First-principles data

At the DFT-r2SCAN level, B-substituted wurtzite Al0.67Sc0.33N (16.7% cation-site substitution) (fully relaxed, single Al24Sc16B8N48 SQS) (remark: not checked against measurements) shows a lattice constant a of 3.221 angstrom and a cell length c of 4.864 angstrom.

At the DFT-r2SCAN level, a-In-Ga-Zn-O (In:Ga:Zn = 2:1:1) containing an F_i defect (charge state -1, fluoride ion, F–In bond lengths 2.14 and 2.22 Å) (remark: a learned potential made the glass) shows a harmonic wavenumber of the highest localised defect vibration (host immobilised) of 343 1/cm and a net charge on that F (Bader partitioning) of -0.78 e.

According to transition-state theory on HSE06-D3(BJ)//r²SCAN+rVV10, the reaction [C2H3O2]* + Ru(EtCp)2 → EtCp* + [C2H3O2]Ru(EtCp)* (Ru(EtCp)2 = bis(ethylcyclopentadienyl)ruthenium) at a full inhibitor layer of acetic acid (bound by AcOH + OH* → C2H3O2* + H2O; 5.7 per nm²), less one molecule per cell, on wurtzite CoO(0001) with 5.7 bridging OH per nm² (a model of cobalt's native oxide) (1.40 nm² cell, gas at 10 Pa) (remark: not checked against measurements; from a constrained structure, not a true saddle; the final products' energy is unknown; with estimated vibrations) has a log10 of the net rate per site in s⁻¹ at 150 °C, ignoring competing reactions of -52.2, a log10 of the net rate per site in s⁻¹ at 250 °C, ignoring competing reactions of -42.5 and a log10 of the net rate per site in s⁻¹ at 350 °C, ignoring competing reactions of -36.0.

According to PBE0-D3(BJ), the gas-phase reaction Al(allyl)Cl2 → AlCl2 + allyl has a min. d(Al-C) to the dissociating ligand, reactant structure of 1.943 angstrom, a longest Al-C contact to the leaving ligand before dissociation, in the reactant of 2.737 angstrom, a total Wiberg-Mayer bond order to the dissociating ligand of 0.98, a Bader fragment charge of the leaving ligand before dissociation of -0.72 e and an unrelaxed electronic dissociation energy of 323 kJ/mol.

At the transition-state theory on ωB97M-V//r²SCAN+rVV10 with a CCSD(T) cluster correction level, the etch step (*O)3Si(OH) + HCl(g) → (*O)3SiCl + H2O(g) (HCl replacing OH) on amorphous SiO2 (4.1 OH/nm²) (Si site, starting Si-O bonds (Å): 1.60, 1.63, 1.64, 1.64, cell 1.45 nm²) (remark: r2SCAN+rVV10 missed its lab check on barriers; one patch of a glass that a learned potential made; one site of one small amorphous model; the surface is metastable, as it has a lower form) shows a log10 of the rate per vacant site in s⁻¹ for barrier crossing from the gas phase, 1 Torr and 25 °C of -15.6, a log10 of the rate per vacant site in s⁻¹ for barrier crossing from the gas phase, 1 Torr and 250 °C of -8.0, a log10 of the rate per vacant site in s⁻¹ for barrier crossing from the gas phase, 1 Torr and 600 °C of -3.8, a log10 of the rate coefficient in s⁻¹ for crossing the activation barrier from the adsorbed state, 25 °C of -10.5, a log10 of the rate coefficient in s⁻¹ for crossing the activation barrier from the adsorbed state, 250 °C of -0.9 and a log10 of the rate coefficient in s⁻¹ for crossing the activation barrier from the adsorbed state, 600 °C of 4.2.

At the r²SCAN-D4//PBE0-D3(BJ) level, the gas-phase reaction [Y(NCO)3]2 → 2 Y(NCO)3 (remark: not checked against measurements; the dimer is a loose pair) shows a ΔH_diss at 298 K of 224.1 kJ/mol.

According to DFT-PBEsol, wurtzite AlN with 8.33% Mg and 8.33% Hf on the cation sublattice ((0001) growth plane, -2% biaxial strain, one quasi-random Al40Mg4Hf4N48 simulation cell, free of domain walls) (remark: not checked against measurements) has a piezoelectric tensor element e33 of 1.54 C/m², a piezoelectric tensor element e31 of -0.78 C/m², a piezoelectric tensor element e15 of -0.48 C/m² and a substrate-clamped piezoelectric coefficient (e31,f) of -1.33 C/m².

At the HSE06 on r²SCAN+rVV10 geometries level, a proton bound to oxygen at the 180-degree domain wall on (010) in polar orthorhombic (Pca21) HfO2 (opposite tetragonal-mode signs in the two domains, no polar-layer offset (locally Pbca), q = +1, defect at nonpolar parent coordinates (0.25, 0.25, 0.25), 4-coordinate O site, 53 Å² of DW per defect, DW motion with O crossing the cation plane) (remark: not checked against measurements) shows a pristine-wall migration barrier for the same area of wall of 0.930 eV.

At the transition-state theory on optB88-vdW//r²SCAN+rVV10 (no better than guessing on published processes) level, the initial uptake of bis(ethylcyclopentadienyl)ruthenium after the inhibitor trimethoxy(phenyl)silane (100 Pa; a full layer wherever it stays) on bare (100)-oriented TiN relative to amorphous Si3N4 with surface group densities of 4.3 nm⁻² for NH2 and 4.3 nm⁻² for NH (under 10 Pa of precursor) (remark: r2SCAN+rVV10 missed its lab check on sticking probabilities; first steps on ideal surfaces, not a film's selectivity; one patch of a glass that a learned potential made; the limits are for a further step that takes 1 s or no time; the slab has a lower form; this approach missed its lab check on selectivity; uptake on Si3N4 is rough; uptake on TiN(100) may be too low) shows a lower bound on log₁₀(r_TiN(100)/r_Si3N4) at 250 °C of 11.6, a lower bound on log₁₀(r_TiN(100)/r_Si3N4) at 350 °C of 9.8, an upper bound on log10(r_TiN(100)/r_Si3N4) at 250 °C of 13.9 and an upper bound on log10(r_TiN(100)/r_Si3N4) at 350 °C of 11.8.

According to PBE0-D3(BJ), the gas-phase reaction Zr(iPr)(OMe)3 → ZrH(OMe)3 + propene (remark: not checked against measurements) has a single-step barrier height in enthalpy at 298 K of 132.6 kJ/mol and an entropy of activation at 298 K and 1 bar (one step) of -18 J/(mol K).

At the r²SCAN+rVV10 level, a zero-bias junction of FE HfO2(001) (Pca2_1) with W-terminated WN(0001) on both sides (8 cation layers thick, NiAs-type WN strained to match the film, abrupt interfaces, single domain, polarization referenced to cubic fluorite) (remark: the same calculation in HSE06 missed its lab check; the electrode is strained by up to 6.7%) shows an electron barrier Φe at the interface with negative bound polarization charge of 1.64 eV, a φBn at the interface where P points from the film into the electrode of 2.05 eV, a p-type SBH (polarization away from the interface) of 3.34 eV and a Φp (P pointing toward the interface) of 2.93 eV.

According to RPBE//rev-vdW-DF2, CH2CNCH2 adsorbed on the Cu(111) surface (remark: the same calculation in rev-vdW-DF2 missed its lab check) has a ΔEf (vs. CH4(g), NH3(g), H2(g)) of 6.15 eV.